Simulation summary

compound; symmetry; system; theory; remark; result
gas-phase ligand exchange Sc(Me-amd)Cp2 + AlH3 → ScHCp2 + AlH2(Me-amd); -; Me-amd: N,N'-dimethylacetamidinate; ωB97M-V//ωB97X-D3(BJ); not checked against measurements; "298 K reaction enthalpy 1.9 kJ/mol; ΔG of reaction at 100 °C and 1 bar -6.2 kJ/mol; ΔG of reaction at 200 °C and 1 bar -9.1 kJ/mol; ΔG of reaction at 300 °C and 1 bar -12.0 kJ/mol; ΔG of reaction at 400 °C and 1 bar -15.1 kJ/mol"
amorphous In-Ga-Zn oxide (In:Ga:Zn = 1:1:2); -; "O atom (bonded to 1 Ga and 3 Zn; 2.58 Å from the defect) at interstitial H (charge +1; as a hydroxyl; nearest metals Ga at 2.4 Å, Zn at 2.5 Å, Ga at 2.7 Å, Zn at 2.8 Å and In at 2.9 Å)"; LAK on r2SCAN geometries; "such values missed their lab check; a learned potential made the glass"; ¹⁷O quadrupole coupling constant (C_Q) -1.94 MHz
single Ir impurity in carbon-doped silicon oxide (SiCOH) with 25% CH2 bridging; -; mean over cells' lowest sites; HSE06 on r2SCAN geometries; "not checked against measurements; the glass is a bond-switching model"; "(+1/0) charge transition level above the VBM 2.76 eV; (0/-1) charge transition level above the VBM 3.79 eV"
the reaction H2O* + Cl* → HCl* + OH* on Mo(110) precovered with 5.3 Cl per nm²; -; 1.12 nm² cell; optB88-vdW//rev-vdW-DF2; "the same calculation in rev-vdW-DF2 missed its lab check on clean surfaces' barriers; the layer rearranges into a higher form than its reference, and a lower one may exist; the saddle has no imaginary mode on a rigid slab"; E_act vs. separately adsorbed reactants 1.01 eV
monoclinic HfO2(001) after fluorination, with 7.6 F atoms/nm² in bridge sites; -; "surface Hf atom (bonded to 4 O and 2 F, and to N of the adsorbate; 1.0 Å below the adsorbate-free surface's top heavy atom) beside intact adsorbed HNMe2, coverage 0.95 per nm²"; r2SCAN ΔSCF on r2SCAN+rVV10 geometries; "its lab check passed, but had no case like this; one of several forms of this termination; the surface is metastable, as it has a lower form; less sure for a transition metal in a compound"; "ΔBE(Hf 4f7/2) vs. the substrate peak -0.02 eV; initial-state Hf 4f7/2 chemical shift referenced to the substrate signal -0.27 eV; final-state component of the Hf 4f7/2 CLS (referenced to the substrate line) 0.25 eV"
amorphous mixed oxide of indium, gallium and zinc in the atomic proportions 5:1:3; -; O atom (bonded to 1 In, 1 Ga and 2 Zn at 1.86 to 2.16 Å), defect-free, quenched sample 5; HSE06 on r2SCAN geometries; "such values missed their lab check; a learned potential made the glass"; ¹⁷O quadrupole coupling constant (C_Q) -2.11 MHz
surface step SiH3N(CH3)2* → N(CH3)2* + SiH3* on Si-terminated tetragonal MoSi2(112) with a preadsorbed CO coverage of 8.1 nm⁻²; -; 1.24 nm² cell; r2SCAN+rVV10//rev-vdW-DF2; "the same calculation in rev-vdW-DF2 missed its lab check on clean surfaces' barriers; the surface itself rearranges; the layer rearranges into a lower form than its reference; the layer has a lower arrangement that the search missed; counts from the reactant's rearranged layer; the top may be too high, as its layer is in a higher form than the reactant's; may include a further rebuilding of the surface"; E_a from the adsorbed reactant 2.32 eV
β-phase Si3N4 (0001) surface functionalized with NH2 at 6.0 groups/nm² and NH at 6.0 groups/nm²; -; "etch step (*N)2(*NH)Ti(NH2) + HF(g) → (*N)2(*NH)TiF + NH3(g) (HF replacing NH2; Ti in place of the reacting Si atom), 1.50 nm² cell"; HSE06-D3(BJ)//r2SCAN+rVV10; not checked against measurements; "E(separated products) − E(separated reactants) -1.25 eV; adsorbed product complex energy with respect to the isolated reactants -1.50 eV; desorption energy E_des of the volatile product 0.25 eV"
V_O + S near the interface of a-HfO2 on a-SiO2; -; 0.3 Å into the amorphous HfO2 from interface 1; HISS; "one site in one model; a lower structure may be missing; includes a wider rearrangement of the stack; not checked against measurements"; "passivation ΔE (exothermic negative) for atom exchange with orthorhombic S8, Fermi level at mid-gap in amorphous HfO2 -1.06 eV; E_pass for H2S passivation with H2 evolution, negative if exothermic, E_F = midgap of amorphous HfO2 -0.56 eV"
Ir(111), with a quarter layer of O in fcc hollows (2×2); -; "N atom (in C4H12N2Si; bonded to 2 C and Si, and to Ir of the surface) of reacted SiH2(NMe2)2 (split into C4H12N2Si (on Ir and O), H (on O) and H (on Ir)), coverage 0.98 per nm²"; PBEsol ΔSCF on r2SCAN+rVV10 geometries; "not checked against measurements; other products may be lower"; core-level N 1s binding-energy shift (relative to N bonded to 2 C and Si in gaseous SiH2(NMe2)2, after adding the adsorbate-free surface's work function) 0.59 eV
clean (111)-oriented Cu2O surface; -; N atom (bonded to 2 C and Si, and to Cu of the surface) of intact adsorbed SiMe3(NMe2), coverage 0.81 per nm²; PBEsol ΔSCF on r2SCAN+rVV10 geometries; "its lab check passed, but had no case like this; another termination may be more stable; the surface is metastable, as it has a lower form"; N 1s core ionization energy (relative to the vacuum level of the surface with no adsorbate, calibrated using one experimental peak) 405.00 eV
gaseous Hf(OMe)3(SMe); -; name: (methanethiolato)trimethoxohafnium; binary-encounter-Bethe (BEB) theory on G0W0 levels//ωB97X-D3(BJ); not checked against measurements; "Maxwell-averaged electron ionisation rate coefficient ⟨σv⟩ at T_e = 2 eV 9e-16 m³/s; Maxwell-averaged electron ionisation rate coefficient ⟨σv⟩ at T_e = 3 eV 6.5e-15 m³/s; Maxwell-averaged electron ionisation rate coefficient ⟨σv⟩ at T_e = 5 eV 3.9e-14 m³/s; Maxwell-averaged electron ionisation rate coefficient ⟨σv⟩ at T_e = 10 eV 1.9e-13 m³/s"
otherwise bare InP(110); -; reaction C2H5* + H* → C2H6(g) (recombinative desorption) at two top atoms that face each other across a trough (In-C2H5 and P-H), 1.47 nm² cell; transition-state theory on ωB97M-V//r2SCAN+rVV10; r2SCAN+rVV10 missed its lab check on barriers; "log k (base 10, s⁻¹), 400 °C 2.9; log k (base 10, s⁻¹), 550 °C 4.7; log k (base 10, s⁻¹), 700 °C 5.9"
SiC; P63mc; Cr on Si's site at the Si core of the basal 30° Shockley partial, 4H polytype, Burgers vector 1/3⟨1-100⟩, line along ⟨11-20⟩, glide plane (0001), core structure: glide set, with its core atoms paired along the line, one defect per 12.3 Å of line; HSE06 on r2SCAN geometries; the same calculation in r2SCAN missed its lab check in Si; "defect–dislocation binding energy for q = 0, positive for attraction 0.43 eV; defect–dislocation binding energy for q = +1, positive for attraction 1.40 eV; defect–dislocation binding energy for q = -1, positive for attraction 0.96 eV"
TiC; Fm-3m; Cd on Ti's site, rich limits set by the pure elements or spontaneous vacancies, ignoring other compounds; DFT-r2SCAN; not checked against measurements; "solution energy of Cd under Ti-rich conditions, relative to bulk Cd 6.67 eV; solution energy of Cd under C-rich conditions, relative to bulk Cd 5.87 eV"
gas-phase dissociative electron attachment e⁻ + TaO(OH)(OtBu)2 → TaO(OtBu)2⁻ + OH; -; -; r2SCAN-D4//ωB97X-D3(BJ); not checked against measurements; thermodynamic energy threshold E_thr at 0 K 4.57 eV